Computed values

PBEsol gives alpha-Ti (P6₃/mmc, #194) an electronic density of states near the Fermi level (within about 0.2 eV) of 1.101 states/eV per atom and an avg. Fermi velocity vF of 2.701 10⁵ m/s.